Formula	Space group	System	Method	Remark	Result
trigonal ordered SrNi₂Ge₀.₅Si₀.₅(101̄0) slab	P3̄m1	slab thickness = 3.5 Å	HISS	doubtful: it includes the strain energy of another functional's geometry	surface energy 1.48 J/m2
monoclinic SrPtPd₂As	C2/m	magnesium substitutional on strontium, 1 out of 6	r²SCAN	-	lattice constant a 8.285 Å; lattice constant b 8.282 Å; lattice constant c 5.594 Å; mean distance from the doped site to its 16 nearest neighbours 3.270 Å; change in volume per atom -2.009 %
Y3PdAuAgIn3	P3	neutral In-on-Y antisite, 27-atom cell, from the pure elements	PBEsol	-	defect formation energy 1.76 eV
A15 Ta₃Sn	-	tungsten substitutional on tantalum, 1 out of 24	r²SCAN	-	lattice constant a 5.284 Å; mean distance from the doped site to its 14 nearest neighbours 3.058 Å; change in volume per atom -0.485 %